First-principles data

Compound & Symmetry & Case & Theory & Remark & Result \\
\hline
Cs2LiAlCl6 & Fm-3m & under an applied pressure of 1.5 GPa & r2SCAN+D4 & - & theoretical band gap 4.8 eV \\
RbGe & P-62m & - & GGA-PBEsol & doubtful & static permittivity 9 \\